- YZnNiGe2 [I-4m2], (100) surface, 6.0 Å film: PBEsol surface energy 1.5 J/m²
- Ca2PbSnO6 (calcium lead tin oxide) [P21/c], (010) face, thickness t = 8.7 Å: r²SCAN+rVV10 surface energy 1.5 J/m²
- Ti-Cu compound TiCu8 [I4/mmm], (110) face, thickness t = 10.9 Å: r²SCAN+D3(BJ)-ATM surface energy 1.8 J/m²
- Y-Ni-Zn-Sn compound YNi4ZnSn2 [R-3m], (11-20) face, thickness t = 8.4 Å: r²SCAN surface energy 1.4 J/m²
- scheelite-type ScLiF4(001) surface, thickness t = 7.5 Å: r²SCAN surface energy 0.5 J/m²
- Sc-Ni-Zn compound Sc2Ni2Zn [Immm], (010) face, thickness t = 5.1 Å: SevenNet-l3i5 (machine-learned potential) surface energy 1.4 J/m²
- SrMg2Bi2 [C2/m], (110) surface, 9.0 Å film: HSE06 (remark: doubtful: it includes the strain energy of another functional's geometry) surface energy 0.4 J/m²
- LiCNS(010) surface [Pnma], thickness t = 3.6 Å: HSE06 surface energy 0.0 J/m²
- SrLaCuSe3 (strontium lanthanum copper selenide) [P21/m], (010) face, thickness t = 8.2 Å: r²SCAN surface energy 0.7 J/m²
- Ti4C2O(001) surface [C2/m], thickness t = 4.6 Å: HSE06 (remark: doubtful: it includes the strain energy of another functional's geometry) surface energy 2.3 J/m²
- V-Rh compound V2Rh3 [Immm], (110) face, thickness t = 4.3 Å: r²SCAN surface energy 2.2 J/m²
- WMoGe2 (tungsten molybdenum germanide) [P-6m2], (11-20) face, thickness t = 11.1 Å: r²SCAN surface energy 2.2 J/m²
- Cr-Co compound CrCo3 [P63/mmc], (0001) face, thickness t = 7.8 Å: LDA (remark: doubtful: it includes the strain energy of another functional's geometry) surface energy 3.3 J/m²
- Ga2NP(110) surface [Pmc21], thickness t = 15.2 Å: HSE06 surface energy 0.7 J/m²
- Mn-Co compound Mn2Co [I41/amd], (001) face, thickness t = 20.8 Å: MEAM (force field) (remark: not the ground state) surface energy 1.8 J/m²
- Nb4VGa3 [I4/mcm], (100) surface, 10.1 Å film: HSE06 (remark: doubtful: it includes the strain energy of another functional's geometry) surface energy 2.8 J/m²
- Ni-Zn-Al compound Ni4ZnAl3 [P4/mmm], (110) face, thickness t = 8.1 Å: PBEsol surface energy 1.8 J/m²
- Co-Ni-Cu compound Co4NiCu [P3m1], (11-20) face, thickness t = 4.9 Å: EAM (force field) surface energy 2.1 J/m²
- Y-Co-Ag compound Y4CoAg [C2/c], (100) face, thickness t = 8.1 Å: BEEF-vdW (remark: doubtful: it includes the strain energy of another functional's geometry) surface energy 1.1 J/m²
- Bi2SeO6(110) surface [Ccce], thickness t = 5.3 Å: r²SCAN surface energy 0.2 J/m²
- Mg-Bi compound Mg8Bi [I4/mmm], (001) face, thickness t = 8.9 Å: PET-OMat-S (machine-learned potential) surface energy 0.6 J/m²
- pseudobrookite TiSc2O5(001) surface, thickness t = 10.0 Å: PBEsol+U (remark: doubtful: it includes the strain energy of another functional's geometry) surface energy 1.1 J/m²
- InGa4Sb5 (indium gallium antimonide) [Imm2], (100) face, thickness t = 4.4 Å: SevenNet-l3i5 (machine-learned potential) surface energy 0.3 J/m²
- Ti-Ta compound Ti2Ta5 [I4/mmm], (100) face, thickness t = 6.5 Å: r²SCAN (remark: doubtful: the cells may differ in a second way, such as a distortion that only some of them made, so their differences needn't come from the stated change) surface energy 2.5 J/m²